Crystal & Symmetry & Case & Theory & Remark & ¹⁷O principal hyperfine coupling constant (smallest in magnitude) [MHz] & ¹⁷O principal hyperfine coupling constant (middle by magnitude) [MHz] & ¹⁷O HFC principal value A_ii (greatest in magnitude) [MHz] & Core correction A_1c to the ¹⁷O Fermi-contact hyperfine coupling [MHz] \\
\hline
m-HfO2 & - & Li interstitial next to Sc substituting for Hf, charge +1, spin 1/2, about C1 symmetry, nucleus: O with 1 Li at 2.14 Å, 1 Sc at 2.19 Å and 2 Hf at 2.21 to 2.27 Å, with the most spin & HSE06 & - & 74.1 & 74.7 & -286 & 102 \\
β-Ga2O3 & - & O vacancy defect next to C substituting for O, charge -1, spin 1/2, on the O site with 3 Ga at a mean 1.91 Å and the O site with 4 Ga at a mean 2.01 Å, about Cs symmetry, nucleus: O with 3 Ga at 1.83 to 1.93 Å, 1.86 Å from the atom with the most spin, mean of 2 alike & HSE06 & this charge is never the stable one & -44.6 & -45.3 & -77.6 & 7.97 \\
MgO & Fm-3m & Sc on Mg's site next to a vacancy of Mg, charge +1, spin 1, about C2v symmetry, nucleus: O with 5 Mg at 2.12 to 2.23 Å, with the most spin, mean of 2 alike & HSE06 & HSE06, which gave the structure, may spread the hole too far & 32.6 & 34.0 & -135 & 47.6 \\
theta-Al2O3 & C2/m & vacancy of Al next to interstitial H, charge -1, spin 1/2, on the Al site with 4 O at a mean 1.77 Å, about Cs symmetry, nucleus: O with 2 Al at 1.89 to 1.90 Å, with the most spin & HSE06 & - & 83.5 & 84.6 & -315 & 112 \\